First-principles data

MoNiAl₂ [Fm3̄m, #225] was studied in r2SCAN meta-GGA, where its mean atomic volume equals 13.4 Å3/atom.
Zr₂NbVN₄ [P3m1, #156] was studied in MS-B86bl, where its mean atomic volume equals 10.9 Å3/atom.